Computed values

We ran DFT (r2SCAN) on K₃TlF₄ (Amm2, no. 38) and found that its electric field gradient V_zz at Tl is -3.50 ×10²¹ V/m² and its Tl quadrupolar asymmetry parameter η_Q is 0.32. When Hf₄CoSi (P4/mcc, no. 124) is calculated with DFT (r2SCAN), the DOS at the Fermi level is 0.97 per eV per atom. When Zr2CoCuZn (P21/m) is calculated with DFT (r2SCAN), the mean atomic volume is 16 Å³ per atom. We ran r2SCAN+rVV10 on K₃HCl₂ (Immm, no. 71) and found that its energy above the convex hull is 16 meV per atom, its cohesive energy (E_coh) is 2.90 eV atom⁻¹ and its mass per unit volume is 1.86 g cm⁻³. We ran hybrid DFT (HSE06) on Y₄Ge₃ (I-43d, no. 220) and found that its calculated band-gap energy is 0.0 eV. We ran DFT (r2SCAN) on ZrNi₆Sn (P4/mmm, no. 123) and found that its wavelength of the reflectance dip is 430 nm and its minimum reflectance of the dip is 48 %. We ran DFT (r2SCAN) on MnRh₃ (Pm-3m, no. 221) and found that its plasma frequency ω_p is 5.02 eV, its root-mean-square Fermi velocity is 3.64 ×10⁵ m/s and its λ × ρ_0 is 7.74 ×10⁻¹⁶ Ω m². When Sc3RhPd2Ga3 (P-62m) is calculated with DFT (r2SCAN), the ρλ along the worst axis is 18.3 ×10⁻¹⁶ Ω m². When Ba8Sb5I (I-4) is calculated with r2SCAN+rVV10, the energy above the convex hull is 0.0 meV per atom, the cohesive energy (E_coh) is 3.83 eV atom⁻¹, the mass per unit volume is 5.29 g cm⁻³ and the formation energy E_f calculated with spin–orbit coupling (SOC) is -1.451 eV atom⁻¹. We ran DFT (r2SCAN) on ScHfAu2Ga2 (P-6m2) and found that its unscreened Drude ħω_p is 3.45 eV, its minimum unscreened ħω_p over polarizations is 3.12 eV, its position of the lowest plasmon resonance is 12.27 eV, its solar absorptivity of the opaque material is 48 %, its visible transmittance T_vis at a film thickness of 10 nm is 23 % and its hyperbolic window width is 0.00 eV. When K₃Tl₃OsO₈ (C2/m, no. 12) is calculated with DFT (r2SCAN), the effective hole mass along a direction tilted 2° from the c axis is 2.5 m_e, the hole effective mass along the b axis is 3.0 m_e and the hole mass 2° off the bc-plane normal is 29 m_e. We ran DFT (r2SCAN) on La₂Mg₅Ag₅ (Pmmm, no. 47) and found that its plasma frequency ω_p is 3.92 eV, its root-mean-square Fermi velocity is 4.54 ×10⁵ m/s, its λ × ρ_0 is 16.1 ×10⁻¹⁶ Ω m², its min. plasma freq. is 3.57 eV, its largest intraband plasma frequency is 4.42 eV and its ρ_0λ along the best axis is 12.8 ×10⁻¹⁶ Ω m². When Ca3Rh2As4 (C2/m) is calculated with DFT (r2SCAN), the elastic modulus c11 is 92.0 GPa, the elastic modulus c12 is 60.0 GPa, the elastic modulus c13 is 37.0 GPa, the elastic modulus c22 is 146 GPa, the elastic modulus c23 is 23.5 GPa and the elastic modulus c33 is 112 GPa. When Mg₄Ga₂Al (P-1, no. 2) is calculated with DFT (r2SCAN), the Ga 4s partial density of states at the Fermi level per eV per Ga atom is 0.12, the Ga 4p partial density of states at the Fermi level per eV per Ga atom is 0.37 and the Al 3p partial density of states at the Fermi level per eV per Al atom is 0.37. We ran DFT (r2SCAN) on Y₃Ni₆Sn₅ (Immm, no. 71) and found that its reflectance (λ = 450 nm) is 43 %, its reflectance (λ = 550 nm) is 44 %, its reflectance (λ = 633 nm) is 49 % and its reflectance (λ = 650 nm) is 50 %. When Ti₂NbGa₃ (Cmmm, no. 65) is calculated with DFT (r2SCAN), the reflectance (λ = 450 nm) is 46 %, the reflectance (λ = 550 nm) is 47 %, the reflectance (λ = 633 nm) is 50 % and the reflectance (λ = 650 nm) is 50 %.